DFT results

Calculations on an In atom (bonded to 5 O at 2.09 to 2.21 Å) in InGaZnO4 (amorphous, low density, 5.53 g/cm³) (quenched structure 7, no defects) with r2SCAN with semicore states (remark: such values missed their lab check, which had only other elements; a learned potential made the glass) yield a quadrupole coupling C_Q of ¹¹⁵In of 142 MHz.
Calculations on 4H-SiC (P63mc) doped with tellurium to 1.0×10²¹ cm⁻³ (2.08% of the silicon sites) (neutral dopant in a periodic supercell, hexagonal site with 4 C neighbors, undoped r2SCAN lattice parameters, 3m site symmetry, without SOC) with r²SCAN (remark: not checked against measurements; another form is close in energy, and other methods may prefer it) yield a shift of the valence band edge on doping (aligned at the host's cores) of -0.040 eV, a spectral weight kept by the valence band edge of 98 % and a share of the valence band edge on Te of 0.6 %.
With HSE06 ΔSCF on r2SCAN+rVV10 geometries, we obtain for a C atom (in C9H24HfN3; bonded to 3 H and N; one of 3 alike) of the adsorbed product of the step O-H* + Hf(NEtMe)4 → O-Hf(NEtMe)3* + HNEtMe on ZrO2(-111) (monoclinic, hydroxylated, bridging OH at 4.5 nm⁻²) (at a coverage of 0.75/nm²) (remark: its lab check passed, but had no case like this; the product may have lower forms) a core-level C 1s binding energy (from the vacuum level of the adsorbate-free surface, calibrated to one measured line) of 290.30 eV.
With RPBE, we obtain for Cu at the Σ5 (001) twist grain boundary in fcc Rh (one solute atom per 0.72 nm²) (remark: the same calculation in r2SCAN missed its lab check) a segregation energy from a substitutional site in bulk Rh (negative if bound) (most stable site) of -0.20 eV.
With r²SCAN, we obtain for an additional Ga atom in organosilicate glass (SiCOH) containing one CH3 group for every three Si (averaged over the lowest-energy site in each cell) (remark: not checked against measurements; the glass is a bond-switching model; inside a band) a transition level above valence band (+2/+1) of -0.12 eV.
With transition-state theory on r2SCAN+rVV10, we obtain for the reaction Ru(tmm)(CO)3 → Ru(tmm)(CO)3* (between the inhibitors; Ru(tmm)(CO)3 = tricarbonyl(trimethylenemethane)ruthenium) at a full inhibitor layer of pivalic acid (bound by tBuCOOH → C5H9O2* + ½ H2; 3.8 per nm²), less one molecule per cell, on bare Ru(0001) surface (in-plane cell area 1.57 nm², pressure of the gas 10 Pa) (remark: not checked against measurements; from a constrained structure, not a true saddle; the inhibitors move aside, over an unknown barrier; the top may be a constrained point on the way into the layer; with estimated vibrations) a log10 of the net rate per site in s⁻¹, ignoring competing reactions (150 °C) of -3.1, a log10 of the net rate per site in s⁻¹, ignoring competing reactions (250 °C) of -2.8 and a log10 of the net rate per site in s⁻¹, ignoring competing reactions (350 °C) of -2.6.
With RPBE//rev-vdW-DF2, we obtain for I transfer from adsorbed cyclo[CH(SiI)CHCHCHCH] to the Si-terminated PtSi(011) surface (indexed with b < a < c) to form adsorbed cyclo[CH(Si)CHCHCHCH] (remark: not checked against measurements) a reaction energy (each species adsorbed separately) of -0.36 eV.
Calculations on the gas-phase dissociation AlFI2⁺ → AlFI⁺ + I with ωB97M-V//ωB97X-D3(BJ) (remark: not checked against measurements) yield a dissociation energy at 0 K of 1.31 eV.